[DFT (r2SCAN)] HfNiAu (Cmcm): formation energy = -0.5 eV/atom
[DFT (r2SCAN)] hexagonal TiU₃Ge₅ (P6₃/mcm): mass per unit volume = 10.2 g/cc
[DFT (r2SCAN)] rhombohedral IrRh₂La₆N (R3): number of electrons in occupied 5d states per Ir atom = 8.0, occupied Ir 5d band center relative to the Fermi level = -2.64 eV, number of electrons in occupied 2p states per N atom = 4.0, occupied N 2p band center relative to the Fermi level = -2.77 eV
[DFT (r2SCAN)] tetragonal Au₆NiMg (P4/mmm): imaginary dielectric function ε2 (interband only) at 0.5 eV = 104, imaginary dielectric function ε2 (interband only) at 0.75 eV = 51, imaginary dielectric function ε2 (interband only) at 1 eV = 32, imaginary dielectric function ε2 (interband only) at 1.25 eV = 23, imaginary dielectric function ε2 (interband only) at 1.5 eV = 19, imaginary dielectric function ε2 (interband only) at 2 eV = 11
[DFT (r2SCAN)] In8Ga (I4/mmm): optical absorption per unit volume of a small spherical particle in water between 400 and 700 nm = 3.4 μm²/μm³, optical absorption per unit volume of a small spherical particle in water between 700 and 1350 nm = 1.1 μm²/μm³
[r2SCAN+SOC] orthorhombic Rh₃CoSc₄ (Pmmm): magnetocrystalline anisotropy energy per unit volume = 0.14 MJ/m³, magnetic anisotropy energy (MAE) = 0.11 meV per magnetic atom
[DFT (r2SCAN)] Pd4CuZn5 (P4/mmm): real part of the dielectric function at 633 nm = -10, dielectric loss factor ε″ at 633 nm wavelength = 8.6
[DFT (r2SCAN)] CuAg4Ga2 (Cmmm): lightness (L*) = 88, a* coordinate in CIELAB color space = -1, CIELAB yellow-blue coordinate b* = 2, CIE 1976 a,b chroma = 2
[DFT (r2SCAN)] tetragonal InNi₁₂Cr₃ (P4/mmm): saturation magnetic polarisation Js = 0.37 T, Fermi-level spin polarization = 85 %
[r2SCAN+rVV10] TlSeS (C2): number of electrons in occupied 6s states per Tl atom = 1.8, centroid of the occupied Tl 6s PDOS (E_VBM = 0) = -4.87 eV, number of electrons in occupied 6p states per Tl atom = 1.0, number of electrons in occupied 4p states per Se atom = 4.2, centroid of the occupied Se 4p PDOS (E_VBM = 0) = -2.44 eV, number of electrons in occupied 3p states per S atom = 4.2
[DFT (r2SCAN)] Na5YW4O16 (I41/a): energy above the convex hull = 0.0 meV per atom, E_coh per atom = 5.87 eV/atom, mass per unit volume = 5.39 g/cc, formation enthalpy with spin-orbit coupling = -2.519 eV/atom
[DFT (r2SCAN)] orthorhombic RhMnLa₂Si₄ (Amm2) (remark: metallic, and in good metals electrons carry most of the heat): Pugh's ratio B/G = 1.62, longitudinal elastic wave velocity (vl) = 5.68 km s⁻¹, sound velocity vT (shear mode) = 3.31 km s⁻¹, mean acoustic wave velocity = 3.67 km s⁻¹, Debye characteristic temperature = 408 K, minimal lattice thermal conductivity (k_min) = 0.96 W m⁻¹ K⁻¹
[DFT (r2SCAN)] orthorhombic In₅NbZr₆ (Cmmm): DOS at the Fermi level = 0.64 per eV per atom
[DFT (r2SCAN)] cubic Co₂₀Mn₃B₆ (Fm3̄m): number of electrons in occupied 3d states per Mn atom = 5.7, occupied Mn 3d band center relative to the Fermi level = -2.26 eV, number of electrons in occupied 3d states per Co atom = 7.8, occupied Co 3d band center relative to the Fermi level = -2.50 eV, number of electrons in occupied 2p states per B atom = 2.9, occupied B 2p band center relative to the Fermi level = -4.70 eV
[DFT (r2SCAN)] triclinic AgPbBF₆ (P1): r2SCAN band gap without spin-orbit coupling = 3.61 eV
[DFT (r2SCAN)] tetragonal ordered Ba₂.₅Sr₀.₅In₂ (P4/mmm): electric field gradient Vzz at Sr = 2.67 ×10²¹ V/m², EFG asymmetry parameter η at the Sr site = 0.00, magnitude of CQ(Sr) = 19.7 MHz, frequency of the uppermost Sr NQR line = 3.28 MHz